Simulation summary

## TiC (Fm-3m, No. 225), diffusion of interstitial iodine, I replacing C at rest, the C atom kicked out, gas reference I2 at 1 bar, dilute, no compounds formed
r2SCAN + harmonic transition-state theory results
remark: not checked against measurements; the small cell strains the interstitial, raising its energy; the small cell strains the saddle, raising its energy; a lower path may have been missed
log10 P (permeability in atoms/m/s, T = 100 °C): -191.6
log10 P (permeability in atoms/m/s, T = 400 °C): -98.1
log10 P (permeability in atoms/m/s, T = 800 °C): -54.6

## AlH(CH3)2* dissociation to AlH(CH3)* and CH3* on the Al-terminated Al3Ti(110) surface at a precoverage of 6.4 I nm⁻², in-plane cell area 1.4 nm²
harmonic transition-state theory on r2SCAN+rVV10//rev-vdW-DF2 results
remark: the same calculation in rev-vdW-DF2 missed its lab check on clean surfaces' barriers; the surface itself rearranges; the layer rearranges into a lower form than its reference; an adsorbed state may be short-lived; the layer has a lower arrangement that the search missed; counts from the reactant's rearranged layer
log10 k_fwd (s⁻¹) at 200 °C: 6.2
log10 k_fwd (s⁻¹) at 300 °C: 7.2
log10 k_fwd (s⁻¹) at 400 °C: 7.9

## amorphous multicomponent oxide with In, Ga and Zn cations in a mole ratio of 5:1:3, O atom (bonded to 2 In and 2 Zn; 2.75 Å from the defect) at two interstitial H from a split H2 (charge 0; as one H on metal and a hydroxyl; the metals nearest to either H are Zn at 1.7 Å, Zn at 2.0 Å, In at 2.5 Å, In at 2.6 Å and In at 2.6 Å)
LAK on r2SCAN geometries results
remark: such values missed their lab check; a learned potential made the glass
electric quadrupole coupling constant C_Q of the O-17 nucleus: 2.46 MHz

## Si0.5Ge0.5(100)-(2×1), with one H on each dimer atom, etch step (*Ge)2(*SiH)Ge• + CH3F(g) → (*Ge)2(*SiH)GeF + CH3(g) (the dangling bond taking F from CH3F), 1.22 nm² cell
HSE06-D3(BJ)//r2SCAN+rVV10 results
remark: this method missed its lab check on barriers; one random arrangement of the alloy; semilocal DFT tends to lower or remove radicals' barriers
forward barrier from the adsorbed state: 1.27 eV
TS energy relative to isolated reactants: 1.06 eV
reverse activation barrier with respect to the adsorbed final state: 1.10 eV
overall reaction barrier, taken as the greatest climb from any state to a later one on the energy profile including desorption: 1.27 eV

## aminated monoclinic HfO2(001) with surface densities of 3.8 bridging NH2/nm² and 3.8 bridging OH/nm², band of the N-H stretch of NH bonded to three Hf (one mode per cell) at the reacting site after the step N-H* + HfCl4 → N-HfCl3* + HCl, in-plane cell area of 1.1 nm²
rev-vdW-DF2 results
remark: such values missed their lab check in r2SCAN+rVV10; the product may have lower forms
harm. freq.: 3396 cm-1

## a-InGaZnO4 functionalized with OH at 6.9 groups/nm², surface O atom (bonded to Ga, Zn and In, and to Hf of the adsorbate; 1.9 Å below the adsorbate-free surface's top heavy atom) beside the adsorbed product of the step O-HfCl3* + H2O → O-HfCl2(OH)* + HCl (earlier: HfCl4 binds at O-H and loses Cl as HCl), adsorption density 0.86 nm⁻²
r2SCAN+rVV10 results
remark: one small patch, and a learned potential made the glass; the surface is metastable, as it has a lower form; the product may have lower forms
d_O-Ga: 1.94 Å
d_O-Zn: 1.95 Å
d_O-In: 2.30 Å
surface–adsorbate O–Hf bond length: 2.26 Å

## metathesis reaction RuOF4 + SiH2Cl2 → RuH(O)F3 + SiHCl2F in the gas phase
ωB97X-D3(BJ) results
r_Si–F (new bond in product 2): 1.59 Å
Mayer's bond order for the new silicon-fluorine bond in the second-listed product: 1.15
Hirshfeld charge on Si in the second product: 0.43 e

## SiO2(101) (α-cristobalite, 4.9 single silanols/nm²), band of the O-H stretch of OH bonded to Hf and Si (one mode per cell) at the reacting site after the step O-H* + Hf(NEt2)4 → O-Hf(NEt2)3* + HNEt2, in-plane cell area of 1.6 nm²
r2SCAN+rVV10 results
remark: not checked against measurements; the product may have lower forms
out-of-plane IR intensity per cell: 24 km/mol